Calculated properties

r²SCAN, quasi-harmonic to first order gives NiCuAl2 in No. 123 a direction-averaged linear expansion coefficient α_L(300 K) computed with the r2SCAN functional of 13.0 ppm/K, an average linear thermal expansion coefficient from 300 to 1000 K calculated with r2SCAN of 14.0 ppm/K, an average Grüneisen parameter at room temperature (r2SCAN) of 1.95 and a (∂P/∂T)_V at room temperature (r2SCAN) of 5.93 MPa/K.

r²SCAN, quasi-harmonic to first order predicts that MgAs2O6 in No. 162 has a direction-averaged linear expansion coefficient α_L(300 K) computed with the r2SCAN functional of 8.3 ppm/K, an average linear thermal expansion coefficient from 300 to 1000 K calculated with r2SCAN of 10.2 ppm/K, an average Grüneisen parameter at room temperature (r2SCAN) of 1.19 and a (∂P/∂T)_V at room temperature (r2SCAN) of 3.33 MPa/K.

r²SCAN, quasi-harmonic to first order predicts that Re4Al3 in No. 129 has a direction-averaged linear expansion coefficient α_L(300 K) computed with the r2SCAN functional of 6.0 ppm/K, an average linear thermal expansion coefficient from 300 to 1000 K calculated with r2SCAN of 6.6 ppm/K, an average Grüneisen parameter at room temperature (r2SCAN) of 1.68 and a (∂P/∂T)_V at room temperature (r2SCAN) of 4.39 MPa/K.

r²SCAN, quasi-harmonic to first order predicts that Lu5Zr3Co16 in No. 115 has a direction-averaged linear expansion coefficient α_L(300 K) computed with the r2SCAN functional of 11.0 ppm/K, an average linear thermal expansion coefficient from 300 to 1000 K calculated with r2SCAN of 11.5 ppm/K, an average Grüneisen parameter at room temperature (r2SCAN) of 1.56 and a (∂P/∂T)_V at room temperature (r2SCAN) of 4.32 MPa/K.

r²SCAN, quasi-harmonic to first order predicts that Mn4Co4SbAs3 in No. 215 has a direction-averaged linear expansion coefficient α_L(300 K) computed with the r2SCAN functional of 12.8 ppm/K, an average linear thermal expansion coefficient from 300 to 1000 K calculated with r2SCAN of 13.8 ppm/K, an average Grüneisen parameter at room temperature (r2SCAN) of 1.63 and a (∂P/∂T)_V at room temperature (r2SCAN) of 4.29 MPa/K.

r²SCAN, quasi-harmonic to first order predicts that Sc7HfIr16Al8 in No. 225 has a direction-averaged linear expansion coefficient α_L(300 K) computed with the r2SCAN functional of 7.5 ppm/K, an average linear thermal expansion coefficient from 300 to 1000 K calculated with r2SCAN of 8.1 ppm/K, an average Grüneisen parameter at room temperature (r2SCAN) of 1.89 and a (∂P/∂T)_V at room temperature (r2SCAN) of 4.78 MPa/K.

r²SCAN, quasi-harmonic to first order predicts that CoTe in No. 194 has a direction-averaged linear expansion coefficient α_L(300 K) computed with the r2SCAN functional of 17.4 ppm/K, an average linear thermal expansion coefficient from 300 to 1000 K calculated with r2SCAN of 18.0 ppm/K, an average Grüneisen parameter at room temperature (r2SCAN) of 1.90 and a (∂P/∂T)_V at room temperature (r2SCAN) of 4.09 MPa/K.

r²SCAN, quasi-harmonic to first order predicts that BeGa2O4 in No. 122 has a direction-averaged linear expansion coefficient α_L(300 K) computed with the r2SCAN functional of 2.6 ppm/K, an average linear thermal expansion coefficient from 300 to 1000 K calculated with r2SCAN of 4.6 ppm/K, an average Grüneisen parameter at room temperature (r2SCAN) of 0.42 and a (∂P/∂T)_V at room temperature (r2SCAN) of 1.15 MPa/K.

r²SCAN, quasi-harmonic to first order predicts that SrCaZr2O6 in No. 26 has a direction-averaged linear expansion coefficient α_L(300 K) computed with the r2SCAN functional of 8.6 ppm/K, an average linear thermal expansion coefficient from 300 to 1000 K calculated with r2SCAN of 9.8 ppm/K, an average Grüneisen parameter at room temperature (r2SCAN) of 1.61, a (∂P/∂T)_V at room temperature (r2SCAN) of 4.04 MPa/K, a coefficient of thermal expansion α_a in the a direction at room temperature calculated with r2SCAN of 11.7 ppm/K and a r2SCAN lattice thermal expansion coefficient (1/b)(db/dT) at room temperature of 12.3 ppm/K.

r²SCAN, quasi-harmonic to first order gives ScSbO4 in No. 109 a direction-averaged linear expansion coefficient α_L(300 K) computed with the r2SCAN functional of 3.8 ppm/K, an average linear thermal expansion coefficient from 300 to 1000 K calculated with r2SCAN of 5.2 ppm/K, an average Grüneisen parameter at room temperature (r2SCAN) of 0.81 and a (∂P/∂T)_V at room temperature (r2SCAN) of 2.09 MPa/K.

r²SCAN, quasi-harmonic to first order gives ScVCrGa in No. 216 a direction-averaged linear expansion coefficient α_L(300 K) computed with the r2SCAN functional of 15.4 ppm/K, an average linear thermal expansion coefficient from 300 to 1000 K calculated with r2SCAN of 16.1 ppm/K, an average Grüneisen parameter at room temperature (r2SCAN) of 1.69 and a (∂P/∂T)_V at room temperature (r2SCAN) of 4.10 MPa/K.

r²SCAN+rVV10, quasi-harmonic to first order predicts that Li2C2 in No. 71 has a direction-averaged linear expansion coefficient α_L(300 K) computed with the r2SCAN functional of 27.3 ppm/K, an average Grüneisen parameter at room temperature (r2SCAN) of 1.24 and a (∂P/∂T)_V at room temperature (r2SCAN) of 3.27 MPa/K.

r²SCAN, quasi-harmonic to first order gives NiZn2 in No. 63 a direction-averaged linear expansion coefficient α_L(300 K) computed with the r2SCAN functional of 15.7 ppm/K, an average linear thermal expansion coefficient from 300 to 1000 K calculated with r2SCAN of 16.5 ppm/K, an average Grüneisen parameter at room temperature (r2SCAN) of 2.06 and a (∂P/∂T)_V at room temperature (r2SCAN) of 6.65 MPa/K.